Computed values

high quartz (SiO₂) | rigid-ion Morse (force field) | total energy with respect to the P1 structure: -194.4 meV atom⁻¹